Computed values

Y3Cu3Zn8 [Immm] by r²SCAN => hyperbolic bandwidth 0.00 eV, average interband dielectric loss factor ε″ over the 800–2500 nm band 50